How well do first-principles methods describe Li2MnZrF8 (I-4)?

Lattice constant a
- calculated, PBE+U: 5.104 Å
- expt.: 5.052 Å (Li2CaUF8 type, tetragonal)

Lattice constant c
- calculated, PBE+U: 10.43 Å
- expt.: 10.327 Å (Li2CaUF8 type, tetragonal)